Task: estimate the r2SCAN+D3(BJ) result for orthorhombic SbAsS₃ (space group Pmn2₁, No. 31).
Answer: mean atomic volume 23.4 Å3/atom